r²SCAN gives ordered Sn0.6Si0.4 (Imm2) (remark: without LO-TO splitting) a top zone-centre optical mode of 384 cm-1.